We ran r2SCAN on cubic Bi1 Mn4 Pt4 Sb3 in #215 and found that its net magnetic moment is 1.39 μB/atom.
We ran HSE06 on orthorhombic Co1 Ir1 Si4 Ta2 Zr2 in #21 and found that its net magnetic moment is 0.33 μB/atom.
When orthorhombic manganese monotelluride (MnTe) in #36 (ε_[100] = +0.8%, uniaxial) is calculated with HSE06, the net magnetic moment is 0.00 μB/atom.
When L12 PtNi3 (biaxially strained by +0.5% in the (001) plane) is calculated with LDA, the net magnetic moment is 0.57 μB/atom. As measured, unstrained PtNi3 (Cu3Au type (L1_2), ordered, Pm-3m) has a saturation moment per atom of 0.38 μB (annealed, ordered; extrapolated to 0 K).
When CoPtCu10 in C2/m (at 1.5 GPa) is calculated with LDA, the net magnetic moment is 0.09 μB/atom.
When B19 TiAu (+1.5% equibiaxial strain in (001), other strain components zero) is calculated with HSE06, the net magnetic moment is 0.66 μB/atom.
We ran WC on tetragonal Co6 Lu1 Ti4 Zr1 in #139 and found that its net magnetic moment is 0.31 μB/atom.
We ran PBEsol on CuAl2-type iron digermanide (uniaxially strained by -2.4% along [001], zero transverse strain) and found that its net magnetic moment is 0.35 μB/atom.
We ran HSE12s on Mn2InGe in I4mm (remark: doubtful: it relaxed to a cell whose proportions differ from the given one's by over 8%) and found that its net magnetic moment is 2.16 μB/atom.
When tetragonal Ni3 V1 in #139 (fixed TaNi3 cell) is calculated with WC, the net magnetic moment is 0.00 μB/atom.
When FeCN2 in R-3m (on the lattice of MnCN2) is calculated with r2SCAN, the net magnetic moment is 0.00 μB/atom.
We ran PBEsol on trigonal S5 Se1 Ta1 V2 in #156 and found that its net magnetic moment is 0.19 μB/atom.
We ran HSE06 on RhAg in Pm-3m and found that its net magnetic moment is 0.61 μB/atom.
We ran HSE06 on tetragonal iron orthotantalate (FeTaO4) in #119 (biaxially strained by -1.2% in the (001) plane) and found that its net magnetic moment is 0.00 μB/atom.
When tetragonal Ba1 Ni2 O7 Si2 in #139 is calculated with HSE06 (remark: not the ground state), the net magnetic moment is 0.33 μB/atom.
We ran TM on MnAg2AuS4 in I-42m and found that its net magnetic moment is 0.25 μB/atom.
We ran r2SCAN on L10 NiPd in P4/mmm and found that its net magnetic moment is 0.61 μB/atom.
We ran HSE06 on hexagonal Co1 Mo1 N2 in #194 and found that its net magnetic moment is 0.75 μB/atom.
We ran PBE0 on Au2RuBr6 in R-3 and found that its net magnetic moment is 0.22 μB/atom.
When ZrMoS2Te2 in P-6m2 is calculated with r2SCAN, the net magnetic moment is 0.00 μB/atom.
When tetragonal Hf1 Mn3 P2 in #107 (fixed HfTi3P2 cell) is calculated with r2SCAN, the net magnetic moment is 1.59 μB/atom.
When Sc2TiInO in P4/mmm (on the lattice of Sc2TiAlO) is calculated with HSE06, the net magnetic moment is 0.32 μB/atom.
We ran r2SCAN on tetragonal Ag2 In1 Sm1 in #139 and found that its net magnetic moment is 0.00 μB/atom.
We ran HSE06 on CaRuO4 in I41/a (+1% biaxial strain in the (001) plane, other dimensions held) and found that its net magnetic moment is 0.00 μB/atom.
We ran HSE06 on cubic Ba2 Hf1 Mn1 O6 in #225 (remark: not the ground state) and found that its net magnetic moment is 0.30 μB/atom.
We ran WC on cubic Co1 V1 in #221 and found that its net magnetic moment is 0.93 μB/atom.
When LiRh2NiC in P4/mmm (on the lattice of MgRh2NiC) is calculated with r2SCAN, the net magnetic moment is 0.15 μB/atom.
When rhombohedral Fe1 Li1 O6 Pb2 in #146 is calculated with LDA, the net magnetic moment is 0.12 μB/atom.
We ran DD-RSH-CAM on trigonal F6 Li1 Ru1 in #149 (biaxially strained by +1.2% in the (0001) plane) and found that its net magnetic moment is 0.38 μB/atom.
When trigonal As2 Mn2 Sr1 in #164 (fixed SrMn2P2 cell) is calculated with HSE06 (remark: doubtful: it relaxed to a cell whose proportions differ from the given one's by over 8%), the net magnetic moment is 2.00 μB/atom.
We ran PBEsol on tetragonal Al2 Fe1 Rh3 in #123 (ε_[100] = -1.5%, uniaxial) and found that its net magnetic moment is 0.68 μB/atom.
We ran PBEsol on trigonal Ca1 Mn2 P2 in #164 (uniaxially strained by +1.5% along [0001], zero transverse strain) and found that its net magnetic moment is 0.68 μB/atom.